{"compound": "bilayer of α-In2Se3 (fourfold side up) on α-In2Se3 (fourfold side down) in AbBcA AcBbA stacking", "system": "-4% equibiaxial strain, bottom-up stacking notation, uppercase anions", "method": "DFT-LDA", "remark": "not checked against measurements; a layer's own planes slip at some shifts, so it may keep its form only by symmetry", "energy measured from that of the AbBcA BaCcB stacking sequence [meV per unit cell]": 80.00, "distance from the top atomic plane of the lower layer to the bottom atomic plane of the upper layer [angstrom]": 3.684}